Calculated properties

We ran rev-vdW-DF2 on the elementary step CH₂CHCHCO* + O* → CHCHCHCO* + OH* on Ru(0001) (remark: this method missed its lab check) and found that its activation barrier from reactants adsorbed at infinite separation is 1.63 eV.
When the reaction MoO2(acac)2* + O* → MoO2(CH3C(O)CC(CH3)O)(acac)* + OH* on Mo(110) (acac: acetylacetonate) is calculated with optB88-vdW//rev-vdW-DF2 (remark: the same calculation in rev-vdW-DF2 missed its lab check), the activation barrier from reactants adsorbed at infinite separation is 1.19 eV.